Relaxed structures from a DFT study of interstitial O near the interface of amorphous Al2O3 on amorphous In3GaZn2O8

They can include metastable forms and reference structures, such as a clean host or a free molecule. Learned potentials proposed many of the starting structures, and made any amorphous part.

A periodic cell (Al104Ga20In60O317Zn40, charge -1, net moment 1 μB), relaxed in HSE06:
541
Lattice="11 11 0 -11 11 0 0 0 26.1985" pbc="T T T"
O 7.531 9.453 0.25
O 0.325 10.07 0.202
O 0.329 21.048 0.207
O -3.468 9.469 0.251
In -2.756 3.514 0.397
In -2.744 14.524 0.378
O -5.458 7.191 0.624
O 5.528 7.177 0.6
In 2.579 14.763 0.637
In 2.587 3.748 0.668
Zn 3.568 11.345 0.742
Zn -4.087 11.228 0.799
Zn 6.893 11.209 0.785
Zn -7.399 11.34 0.778
O -1.753 5.157 1.037
Ga -5.252 5.307 1.045
O -1.767 16.174 1.029
Ga -5.254 16.299 1.044
In 3.46 7.468 1.083
O 1.309 7.716 1.124
In -1.622 9.091 1.083
O -5.003 14.2 1.143
O 5.983 14.192 1.13
In 3.47 18.466 1.092
O 1.313 18.697 1.133
In -1.629 20.07 1.091
O 3.875 5.22 1.42
In 0.1 6.015 1.417
O 3.874 16.224 1.409
In 0.102 16.995 1.405
Zn 0.062 2.407 1.619
Zn 0.059 13.417 1.597
O -1.811 2.25 1.712
O 3.27 9.681 1.735
O -1.814 13.269 1.714
O -7.724 9.67 1.753
Zn 1.332 9.708 1.943
O -7.681 13.03 1.931
O 3.298 13.035 1.905
Zn -9.664 9.693 1.95
O 1.065 3.956 2.279
O 1.045 14.994 2.251
O -1.525 7.484 2.407
O -5.124 11.137 2.445
O 5.863 11.116 2.435
O -1.53 18.477 2.426
O -2.127 10.487 2.6
O 8.877 10.475 2.599
O -10.115 11.784 2.575
O 0.865 11.802 2.571
Zn -2.522 5.713 2.737
Zn -2.521 16.709 2.74
O -4.466 5.668 2.758
In -5.619 13.138 2.791
In 5.367 13.116 2.767
O -4.466 16.672 2.759
O -7.082 7.267 3.149
O 3.909 7.274 3.134
Zn 4.154 5.181 3.423
Zn 4.153 16.172 3.416
Zn -2.112 2.69 3.549
Ga -0.654 11.08 3.515
Ga 10.354 11.071 3.502
Ga -8.632 12.525 3.487
Ga 2.36 12.529 3.467
O 0.59 6.49 3.602
In -6.73 9.433 3.589
O 0.273 9.435 3.638
In 4.277 9.437 3.567
Zn -2.103 13.696 3.554
O 0.589 17.5 3.621
O 0.276 20.427 3.652
O -1.543 4.476 4.028
O 7.171 12.941 3.952
O -3.823 12.96 3.975
O -1.542 15.484 4.041
Ga -0.78 7.722 4.119
Ga -0.781 18.723 4.135
O -4.852 8.932 4.205
O 6.155 8.916 4.178
In -3.72 10.696 4.177
In 7.278 10.684 4.17
O -6.24 14.516 4.2
O 4.754 14.497 4.17
In 0.676 4.426 4.314
Zn 2.332 7.096 4.302
O -7.453 11.336 4.307
O 3.523 11.33 4.289
In 0.67 15.437 4.306
Zn 2.335 18.093 4.311
O -0.956 1.451 4.619
In -4.541 6.906 4.6
In 6.468 6.901 4.601
O -0.969 12.452 4.642
O 2.697 5.265 4.84
O 2.696 16.256 4.831
O 1.796 2.568 4.893
O 1.78 13.578 4.867
O -2.438 7.135 5.007
O -2.435 18.135 5.033
O 2.978 8.684 5.244
O -8.041 8.689 5.253
Zn 1.218 9.471 5.386
Zn 1.201 20.476 5.414
O 8.817 10.148 5.64
O -2.174 10.153 5.637
In -4.657 13.884 5.649
In 6.325 13.871 5.615
O -4.125 4.986 5.681
O -4.107 15.991 5.699
O -0.133 8.083 5.889
O -0.149 19.093 5.918
O -4.604 11.497 6.03
Zn 4.339 11.484 6.046
O 6.348 11.456 5.996
In -2.017 4.955 6.063
Zn -6.631 11.499 6.059
In -2.005 15.958 6.089
In 3.157 3.877 6.221
In 3.13 14.871 6.222
O 0.134 4.856 6.278
O -5.805 6.946 6.284
O 5.231 6.955 6.298
O 0.144 15.859 6.288
Zn 1.199 1.592 6.549
In -1.854 12.026 6.53
In 9.197 12.025 6.505
Zn 1.167 12.581 6.497
O -6.451 13.383 6.623
O 4.53 13.376 6.595
O -2.873 2.922 6.743
O -2.872 13.947 6.811
In -2.09 8.393 6.877
O -9.864 10.653 6.896
O 1.173 10.652 6.864
In -2.105 19.387 6.886
Zn 0.396 6.568 7.068
In 3.922 8.237 7.149
In -7.081 8.259 7.146
Zn 0.399 17.57 7.084
Zn -5.126 5.46 7.311
Zn -5.083 16.48 7.342
O -0.38 2.078 7.476
O -0.394 13.066 7.452
O -1.642 6.383 7.638
O -6.654 10.287 7.614
O 4.332 10.275 7.617
O 2.148 13.789 7.743
O -1.624 17.393 7.673
O 2.163 2.831 7.76
O 1.83 7.744 7.862
O 1.805 18.753 7.882
O -3.8 8.745 8.014
In 6.473 10.73 8.009
In -4.523 10.768 8.045
O 4.224 4.713 8.084
O 7.229 8.727 8.084
O 4.183 15.696 8.071
Ga 0.949 9.45 8.209
Ga 0.938 20.453 8.248
O 8.399 11.538 8.415
O -2.595 11.56 8.483
O -0.78 9.044 8.732
In -6.957 13.536 8.716
In 4.028 13.507 8.689
In 7.801 13.751 8.845
O -4.163 4.797 8.913
O 5.98 12.693 8.898
In -3.179 13.803 8.927
O -0.796 20.109 8.851
O -5.003 12.729 8.96
O -4.123 15.832 8.957
In 0.39 2.995 9.124
In 0.381 13.956 9.092
Zn -2.36 5.583 9.256
O -6.615 8.035 9.251
O 4.423 8.024 9.262
Zn -2.318 16.612 9.313
O -1.56 3.824 9.717
Zn 2.269 7.507 9.823
O -9.155 9.63 9.845
O 1.842 9.636 9.819
O -1.487 14.863 9.816
Zn 2.292 18.502 9.836
In -4.423 8.171 9.924
In -7.027 10.097 9.877
In 3.972 10.086 9.853
In 6.603 8.178 10.018
O -7.703 12.054 9.975
O 3.3 12.058 10.018
In 4.85 16.182 10.042
In 4.841 5.227 10.058
O -4.917 10.2 10.19
O 6.077 10.222 10.196
In 9.296 11.069 10.217
O -0.088 1.277 10.306
Ga -0.846 8.061 10.331
In -1.777 11.172 10.341
O -0.086 12.278 10.322
O 1.81 3.766 10.402
O -2.488 7.19 10.412
O 1.788 14.665 10.407
Ga -0.814 19.046 10.425
O -2.46 18.18 10.518
O 0.529 6.925 10.651
Zn -9.442 11.421 10.678
Zn 1.541 11.397 10.705
O 4.634 14.236 10.678
O -6.381 14.278 10.714
O 0.556 17.881 10.675
Zn 5.98 12.591 10.909
O 7.983 12.662 10.889
O 3.207 6.312 11.04
Zn -5.021 12.662 10.971
O -3.006 12.798 10.961
O 3.214 17.268 11.04
O -4.988 6.499 11.128
O 6.031 6.48 11.206
O -1.172 9.524 11.513
Ga 3.034 13.713 11.558
Ga -8.005 13.806 11.575
O -1.1 20.526 11.584
In 1.441 16.215 11.793
In -1.812 2.996 11.881
In 1.416 5.331 11.857
O -7.377 9.484 12.029
O 3.669 9.531 12.004
In -1.665 14.056 12.018
Zn -3.136 6.417 12.157
In -6.522 7.468 12.265
In 4.467 7.483 12.279
O 2.108 12.304 12.34
O -8.917 12.365 12.297
Zn -3.077 17.353 12.291
O -0.188 4.041 12.418
O -3.086 4.556 12.613
O -5.849 12.223 12.647
O -4.798 8.587 12.651
O 6.17 8.635 12.652
O 5.283 12.279 12.681
O 2.918 4.14 12.845
Zn -5.64 10.33 12.835
Zn 5.418 10.392 12.795
O 2.921 15.075 12.799
O -0.073 15.182 12.779
O -2.954 15.526 12.809
O -0.995 1.454 13.286
Ga -1.107 9.007 13.316
O -0.926 12.412 13.261
Ga -1.105 19.991 13.389
O -2.347 7.625 13.5
O -2.416 18.71 13.546
Ga 0.827 1.431 13.584
O 0.582 8.365 13.733
In -8.667 9.268 13.684
In 2.428 9.405 13.653
Ga 0.881 12.448 13.664
O 0.508 19.151 13.796
O 0.884 5.667 14.02
O 3.394 7.489 13.988
O 3.475 18.507 14.013
Al -0.061 4.223 14.148
Ga -5.237 13.009 14.166
Ga 5.849 13.068 14.222
O -3.433 13.194 14.211
Al -3.541 4.229 14.285
O 5.624 14.913 14.263
Zn 3.853 4.494 14.384
O 7.665 13.435 14.447
O -5.318 14.862 14.375
Zn 3.75 15.501 14.401
O -9.711 10.894 14.502
Al -3.416 15.029 14.456
In -3.928 8.53 14.566
In 7.029 8.592 14.576
O 1.347 10.912 14.568
Al -0.097 15.22 14.594
O 0.923 2.878 14.719
O -4.792 10.416 14.671
O 6.292 10.525 14.672
O -1.591 9.999 14.812
O 1.551 16.393 14.776
O -0.912 16.77 14.816
O 9.429 10.027 14.866
O 0.879 13.75 14.924
O -1.568 4.499 15.029
Al 0.712 7.084 14.96
Al 0.392 17.931 15.118
In 9.128 12.15 15.198
In -1.854 12.246 15.219
O -3.747 5.7 15.368
O -1.695 14.513 15.399
O -3.627 16.605 15.445
O 3.068 9.338 15.708
O -8.004 9.37 15.727
O -0.837 7.264 15.849
Al 3.631 7.602 15.839
O 4.044 5.761 15.923
Al -2.053 5.963 15.947
Al -7.353 7.644 15.851
O 5.603 7.648 15.899
O -5.391 7.685 15.948
O -5.819 12.558 15.922
O 5.266 12.598 15.96
O 4.007 16.8 15.952
Al -2.027 17.217 16.115
O 1.905 6.873 16.213
Al -9.214 10.568 16.232
O 1.828 17.968 16.2
O 2.989 3.541 16.281
Al -1.26 8.996 16.269
Al 1.839 10.485 16.259
Al -4.894 11.069 16.275
Al 6.144 11.084 16.316
O 3.018 14.494 16.316
Al 5.789 5.818 16.362
Al -5.271 5.857 16.408
O -0.801 18.543 16.357
Al 1.214 2.663 16.48
Al -1.328 20.194 16.458
O -2.949 8.523 16.598
O 7.962 8.581 16.585
Al 2.274 16.146 16.55
O -0.626 2.094 16.67
Al 2.368 5.197 16.707
O -3.215 11.454 16.737
Al 1.269 13.568 16.684
O 7.842 11.41 16.8
O -8.932 12.178 16.843
O 0.295 9.678 16.906
O 2.174 12.074 16.874
Al -6.474 13.882 16.943
O 0.635 4.324 17.047
Al 4.533 13.88 16.985
O 0.56 15.276 16.991
O 0.239 20.96 16.984
O -0.492 12.871 17.134
O -5.281 15.183 17.244
O 5.726 15.196 17.24
Al -1.278 14.534 17.273
Al -1.227 3.598 17.402
O -5.529 9.851 17.393
O 5.462 9.851 17.38
O -2.121 5.174 17.533
Al -4.472 8.294 17.48
Al 6.469 8.272 17.479
O -2.104 16.175 17.573
O -7.221 7.776 17.833
O 8.032 13.903 17.834
O 3.866 7.732 17.872
O -2.998 13.882 17.854
O -4.392 17.432 17.937
O -4.39 6.428 17.962
Al -3.745 4.477 18.112
Al -3.736 15.464 18.101
O 2.582 10.202 18.23
O -8.419 10.318 18.231
Al -6.951 9.419 18.333
Al -3.126 12.222 18.325
O 2.443 16.331 18.334
Al 4.079 9.387 18.352
Al 7.907 12.251 18.354
O 2.525 5.309 18.46
O 4.229 13.029 18.475
O -6.807 13.068 18.452
Al 0.818 9.597 18.64
Al 2.566 12.104 18.703
Al -8.449 12.171 18.693
O 1.492 13.596 18.694
Al 0.815 20.689 18.668
O 1.412 2.583 18.82
Al 2.635 17.956 18.902
Al 2.7 6.966 18.955
Al 1.038 15.38 19.021
Al 1.079 4.386 19.084
O -0.787 14.533 19.138
O 1.292 19.055 19.12
O -0.813 3.511 19.194
O 1.306 7.987 19.162
O -4.214 8.563 19.241
O 6.764 8.557 19.238
O -4.574 11.612 19.155
O 6.465 11.616 19.168
Al -0.17 12.821 19.211
O -0.891 20.149 19.238
O -0.864 9.096 19.264
O -1.745 11.86 19.354
O 9.311 11.925 19.381
O 0.038 16.802 19.442
O 0.008 5.766 19.455
O 0.771 11.214 19.452
Al -0.124 1.875 19.562
O -10.249 11.23 19.607
Al -3.82 6.835 19.688
Al -3.82 17.824 19.671
O -3.528 4.77 19.87
Al -0.364 7.452 19.905
O -3.55 15.786 19.855
Al -1.578 16.066 19.86
Al -0.375 18.482 19.857
Al -1.596 5.061 19.962
O -2.108 6.83 20.037
Al -5.943 12.582 19.96
Al 5.068 12.562 19.979
O -2.105 17.844 19.969
O -6.51 9.391 20.13
O 4.505 9.384 20.145
Al -1.569 10.357 20.241
Al -4.664 10.023 20.276
Al 6.355 10.016 20.285
Al 9.466 10.392 20.267
O -7.665 11.93 20.395
O 3.333 11.887 20.395
O 3.389 17.791 20.495
O 3.409 6.804 20.559
O 1.817 15.323 20.841
O 1.807 4.343 20.915
O -5.106 6.423 20.867
O 5.904 6.429 20.872
O -5.117 13.87 20.968
O 5.889 13.867 20.976
O -3.071 10.212 21.056
O 7.95 10.226 21.059
O 0.433 12.922 21.115
O 0.413 1.93 21.306
Al -6.228 7.796 21.266
Al 4.802 7.801 21.292
Al 0.905 11.234 21.338
Al -4.879 15.672 21.303
Al 6.1 15.672 21.323
O -5.461 11.404 21.381
O 5.551 11.398 21.388
O 2.024 9.863 21.526
Al -7.233 10.534 21.464
Al 3.75 10.492 21.476
Al -10.079 11.212 21.482
O -1.192 4.655 21.64
O 0.115 7.451 21.62
O -8.941 9.859 21.566
O -1.229 15.692 21.577
Al 2.893 16.509 21.596
O 0.101 18.488 21.584
Al 2.913 5.527 21.656
O -0.615 10.433 21.693
O 10.377 10.431 21.754
O -4.894 8.821 21.965
O 6.134 8.826 21.97
Al 1.307 14.098 21.999
Al 1.345 3.129 22.102
O 4.324 4.597 22.225
O 4.319 15.609 22.203
Al -4.523 12.715 22.294
Al 6.48 12.714 22.303
Al 1.654 8.191 22.375
Al 0.044 16.784 22.449
Al 1.65 19.165 22.368
Al 0.077 5.784 22.523
O -7.431 8.239 22.57
O 3.583 8.323 22.567
Al -3.493 9.594 22.642
Al 7.522 9.605 22.648
O -2.866 13.315 22.683
O 8.136 13.318 22.703
O 1.815 17.305 22.746
O -3.856 4.877 22.836
O 1.853 6.342 22.805
O -3.854 15.87 22.824
Al -2.203 15.123 22.944
Al -2.211 4.126 22.989
O -8.277 13.425 23.025
O 2.703 13.44 22.976
O 0.613 4.079 23.347
O -7.053 10.928 23.285
O 3.931 10.943 23.277
O 0.561 15.032 23.263
O -2.055 8.935 23.445
Al -0.572 10.048 23.391
O 0.942 11.448 23.413
Al -0.593 21.001 23.44
O -10.019 11.418 23.454
Al -6.889 14.406 23.517
Al 4.09 14.411 23.493
O -2.07 19.916 23.474
O -4.006 11.101 23.556
O 6.997 11.106 23.562
O -5.45 13.39 23.689
O 5.539 13.397 23.682
O -1.22 16.91 23.729
O -1.229 5.92 23.755
O 0.701 8.835 23.848
Al 2.58 11.878 23.833
Al -8.383 11.861 23.885
O 0.695 19.799 23.856
O -6.04 6.445 24.124
O 4.969 6.478 24.068
Al -4.488 5.781 24.241
Al -6.906 7.912 24.201
Al 4.091 7.936 24.195
Al -2.493 12.521 24.244
Al -4.497 16.773 24.223
Al -5.621 10.818 24.331
Al 5.365 10.826 24.319
Al 8.511 12.51 24.258
Al -1.796 7.421 24.392
Al -1.797 18.388 24.403
O -1.679 3.375 24.608
O -1.217 11.332 24.557
O 9.794 11.323 24.572
O -1.692 14.382 24.586
O -3.491 7.148 24.819
O -5.666 9.114 24.805
O 5.337 9.124 24.803
O -3.491 18.121 24.829
Al 0.057 14.827 24.915
Al 0.057 3.828 24.975
O 2.772 8.063 25.338
Al 0.488 11.602 25.334
O -7.014 14.389 25.304
O 3.978 14.394 25.284
O 2.775 19.051 25.345
Al 0.504 0.587 25.36
O 2.31 11.619 25.517
O -4.412 4.647 25.597
Al 0.967 8.424 25.608
O -8.674 11.607 25.561
O -3.566 12.801 25.643
O 7.428 12.796 25.643
Al -5.334 13.589 25.592
Al 5.651 13.583 25.582
O -4.44 15.631 25.578
Al 0.972 19.398 25.617
O -0.79 7.793 25.785
Al -4.503 8.226 25.809
Al 6.495 8.216 25.798
O -5.832 11.762 25.827
O 5.158 11.763 25.82
O 0.409 13.317 25.836
O -0.79 18.77 25.794
O 0.423 2.305 25.856
O 1.001 15.916 25.94
O 1.007 4.916 25.991
